Calculated properties

formula & space group & functional & computed energy band gap [eV] & observed \\
\hline
Na2Si3O7 & P21/c & HSE06 & 6.14 & - \\
FeMn$_5$Rh$_6$ & Immm & r2SCAN & 0.00 & - \\
BaCClNS & P2$_1$/m & r2SCAN & 4.50 & - \\
Mo$_2$N & Pbcn & HSE06 & 0.00 & Mo2N (phase not stated): band gap = 0 eV (a metal, no gap) \\
UPu2HfN4 & P2/m & HSE06 & 0.00 & - \\
TlFe(PO4)2 & C2/m & HSE06 & 3.31 & - \\
MoS$_4$Ti$_2$ & C2/m & r2SCAN & 0.00 & - \\
RbAmS2 & R-3m & r2SCAN+rVV10 & 0.00 & - \\